Computed values

Task: estimate the rev-vdW-DF2 result for the elementary step Hf(NH<sub>3</sub>)Cl<sub>2</sub>* → Hf(NH<sub>3</sub>)Cl* + Cl* at the Hf/N-terminated (100) surface of HfN.
Answer: Hf–Cl distance in the transition state, breaking bond 3.60 Å, absolute value of the transition-state imaginary frequency, frozen slab 62 cm-1, net charge on the adsorbate at the saddle point (Bader partitioning) -0.53 e and zero-point energy correction to the forward activation energy -0.02 eV